First-principles data

[HSE06 on r2SCAN geometries] underdense amorphous InGaZnO4 of density 5.24 g/cm³, Ga atom (bonded to 4 O at 1.77 to 1.90 Å), quenched structure 2, no defects (remark: such values missed their lab check; a learned potential made the glass): quadrupole coupling C_Q of ⁷¹Ga = -25.2 MHz